Calculated properties

SrMg$_2$Sb$_2$ (space group P$\bar{3}$m1), H interstitial defect (H$_\text{i}$)
functional: the study of a defect (r²SCAN, against HSE06's band edges)
defect formation energy (DFE) with E$_F$ at the center of the band gap, under defect-favoring growth conditions: 1.99 eV

Pr2O2Te (space group I4/mmm), Ca on Pr's site
functional: the study of a defect (r²SCAN, against HSE06's band edges)
defect formation energy (DFE) with E$_F$ at the center of the band gap, under defect-favoring growth conditions: -0.23 eV

LiAlS2 (space group P1), P on S's site
functional: the study of a defect (r²SCAN, against HSE06's band edges)
defect formation energy (DFE) with E$_F$ at the center of the band gap, under defect-favoring growth conditions: 0.62 eV

KIO$_3$ (space group P2$_1$3), H interstitial defect (H$_\text{i}$)
functional: the study of a defect (r²SCAN+rVV10, against HSE06's band edges)
defect formation energy (DFE) with E$_F$ at the center of the band gap, under defect-favoring growth conditions: 1.43 eV

TlSbO$_3$ (space group P$\bar{3}$1c), Ge atom occupying a Sb lattice site (Ge$_\text{Sb}$)
functional: the study of a defect (r²SCAN+rVV10, against HSE06's band edges)
defect formation energy (DFE) with E$_F$ at the center of the band gap, under defect-favoring growth conditions: -0.06 eV

KNdTe$_2$ (space group R$\bar{3}$m), Sb atom occupying a Te lattice site (Sb$_\text{Te}$)
functional: the study of a defect (r²SCAN+rVV10, against HSE06's band edges, with one trapped carrier's self-interaction removed)
defect formation energy (DFE) with E$_F$ at the center of the band gap, under defect-favoring growth conditions: 0.91 eV

Ca$_2$BiI (space group R$\bar{3}$m), H interstitial defect (H$_\text{i}$)
functional: the study of a defect (r²SCAN, against HSE06's band edges)
defect formation energy (DFE) with E$_F$ at the center of the band gap, under defect-favoring growth conditions: 1.15 eV
formation energy of H_i⁺ at the VBM relative to H$_2$ gas: 0.91 eV

RbYZnTe$_3$ (space group Cmcm), H interstitial defect (H$_\text{i}$)
functional: the study of a defect (r²SCAN+rVV10, against HSE06's band edges)
defect formation energy (DFE) with E$_F$ at the center of the band gap, under defect-favoring growth conditions: 1.87 eV
formation energy of H_i⁺ at the VBM: 1.14 eV

ZrPtGe (space group F-43m), interstitial H
functional: the study of a defect (r²SCAN+rVV10, against HSE06's band edges)
defect formation energy (DFE) with E$_F$ at the center of the band gap, under defect-favoring growth conditions: 1.78 eV
formation energy of H_i⁺ at the VBM: 0.99 eV

K$_2$Mg$_2$Te$_3$ (space group I$\bar{4}$m2), Sb atom occupying a Te lattice site (Sb$_\text{Te}$)
functional: the study of a defect (r²SCAN+rVV10, against HSE06's band edges, with one trapped carrier's self-interaction removed)
defect formation energy (DFE) with E$_F$ at the center of the band gap, under defect-favoring growth conditions: 0.60 eV

Pb$_4$PtZr$_3$O$_{12}$ (space group R3c), K atom occupying a Pb lattice site (K$_\text{Pb}$)
functional: the study of a defect (r²SCAN, against HSE06's band edges, with one trapped carrier's self-interaction removed)
defect formation energy (DFE) with E$_F$ at the center of the band gap, under defect-favoring growth conditions: -0.69 eV
defect-related photoluminescence (PL) peak energy: 2.33 eV
defect capture barrier E$_b$ (classical): 2.38 eV

Pb$_3$Ta$_4$O$_{13}$ (space group R3m), Zr atom occupying a Ta lattice site (Zr$_\text{Ta}$)
functional: the study of a defect (r²SCAN, against HSE06's band edges)
defect formation energy (DFE) with E$_F$ at the center of the band gap, under defect-favoring growth conditions: 0.08 eV

KSr$_2$Br$_5$ (space group I4/mcm), H interstitial defect (H$_\text{i}$)
functional: the study of a defect (r²SCAN, against HSE06's band edges)
defect formation energy (DFE) with E$_F$ at the center of the band gap, under defect-favoring growth conditions: 2.32 eV

Cs2ZnH4 (space group Pnma), Ba on Cs's site
functional: the study of a defect (r²SCAN, against HSE06's band edges, with one trapped carrier's self-interaction removed)
defect formation energy (DFE) with E$_F$ at the center of the band gap, under defect-favoring growth conditions: 1.03 eV

MgAl2S4 (space group Fd-3m), interstitial H
functional: the study of a defect (r²SCAN+rVV10, against HSE06's band edges)
defect formation energy (DFE) with E$_F$ at the center of the band gap, under defect-favoring growth conditions: 1.73 eV

Ca$_3$Bi$_2$Cl$_{12}$ (space group P312), Na atom occupying a Ca lattice site (Na$_\text{Ca}$)
functional: the study of a defect (r²SCAN+rVV10, against HSE06's band edges, with one trapped carrier's self-interaction removed)
defect formation energy (DFE) with E$_F$ at the center of the band gap, under defect-favoring growth conditions: -0.33 eV

Cs$_2$PdF$_4$ (space group I4/mmm), H interstitial defect (H$_\text{i}$)
functional: the study of a defect (r²SCAN+rVV10, against HSE06's band edges)
defect formation energy (DFE) with E$_F$ at the center of the band gap, under defect-favoring growth conditions: 2.09 eV

Zr$_6$CCl$_{12}$ (space group R$\bar{3}$), H interstitial defect (H$_\text{i}$)
functional: the study of a defect (r²SCAN+rVV10, against HSE06's band edges)
defect formation energy (DFE) with E$_F$ at the center of the band gap, under defect-favoring growth conditions: 1.30 eV

spinel CdAl$_2$S$_4$, H interstitial defect (H$_\text{i}$)
functional: the study of a defect (r²SCAN, against HSE06's band edges, with one trapped carrier's self-interaction removed)
defect formation energy (DFE) with E$_F$ at the center of the band gap, under defect-favoring growth conditions: 1.76 eV

ZnBeS$_2$ (space group Pna2$_1$), P atom occupying a S lattice site (P$_\text{S}$)
functional: the study of a defect (r²SCAN+rVV10, against HSE06's band edges, with one trapped carrier's self-interaction removed)
defect formation energy (DFE) with E$_F$ at the center of the band gap, under defect-favoring growth conditions: 0.46 eV

LaCuSe2 (space group P21/c), interstitial H
functional: the study of a defect (r²SCAN, against HSE06's band edges)
defect formation energy (DFE) with E$_F$ at the center of the band gap, under defect-favoring growth conditions: 1.54 eV
formation energy of H_i⁺ at the VBM relative to H$_2$ gas: 0.97 eV

Tl$_4$UO$_5$ (space group I4/m), N atom occupying an O lattice site (N$_\text{O}$)
functional: the study of a defect (r²SCAN, against HSE06's band edges)
defect formation energy (DFE) with E$_F$ at the center of the band gap, under defect-favoring growth conditions: 2.92 eV

tetragonal ZnB2O4 (space group I-4, #82), substitutional Si on the B site
functional: the study of a defect (r²SCAN, against HSE06's band edges, with one trapped carrier's self-interaction removed)
defect formation energy (DFE) with E$_F$ at the center of the band gap, under defect-favoring growth conditions: 0.58 eV

BaP$_3$ (space group C2/m), H interstitial defect (H$_\text{i}$)
functional: the study of a defect (r²SCAN+rVV10, against HSE06's band edges)
defect formation energy (DFE) with E$_F$ at the center of the band gap, under defect-favoring growth conditions: 0.98 eV

HgIBr (space group Pmmn), interstitial H
functional: the study of a defect (r²SCAN+rVV10, against HSE06's band edges)
defect formation energy (DFE) with E$_F$ at the center of the band gap, under defect-favoring growth conditions: 0.99 eV

SnS (space group P2$_1$3), H interstitial defect (H$_\text{i}$)
functional: the study of a defect (r²SCAN, against HSE06's band edges)
defect formation energy (DFE) with E$_F$ at the center of the band gap, under defect-favoring growth conditions: 1.47 eV

SrPbSe$_2$ (space group R$\bar{3}$m), H interstitial defect (H$_\text{i}$)
functional: the study of a defect (r²SCAN+rVV10, against HSE06's band edges)
defect formation energy (DFE) with E$_F$ at the center of the band gap, under defect-favoring growth conditions: 1.89 eV
formation energy of H_i⁺ at the VBM: 0.84 eV

Cs2TeF6 (space group P31c), interstitial H
functional: the study of a defect (r²SCAN+rVV10, against HSE06's band edges)
defect formation energy (DFE) with E$_F$ at the center of the band gap, under defect-favoring growth conditions: 0.75 eV

TlLaSe$_2$ (space group R$\bar{3}$m), H interstitial defect (H$_\text{i}$)
functional: the study of a defect (r²SCAN+rVV10, against HSE06's band edges)
defect formation energy (DFE) with E$_F$ at the center of the band gap, under defect-favoring growth conditions: 1.16 eV

K2Be3Te4 (space group C222), Sb on Te's site
functional: the study of a defect (r²SCAN+rVV10, against HSE06's band edges)
defect formation energy (DFE) with E$_F$ at the center of the band gap, under defect-favoring growth conditions: 0.57 eV

Na$_2$Be$_3$S$_4$ (space group P$\bar{4}$m2), P atom occupying a S lattice site (P$_\text{S}$)
functional: the study of a defect (r²SCAN, against HSE06's band edges, with one trapped carrier's self-interaction removed)
defect formation energy (DFE) with E$_F$ at the center of the band gap, under defect-favoring growth conditions: 0.55 eV

Ac$_2$ZrSe$_5$ (space group Pnma), H interstitial defect (H$_\text{i}$)
functional: the study of a defect (r²SCAN, against HSE06's band edges)
defect formation energy (DFE) with E$_F$ at the center of the band gap, under defect-favoring growth conditions: 1.57 eV
formation energy of H_i⁺ at the VBM: 0.71 eV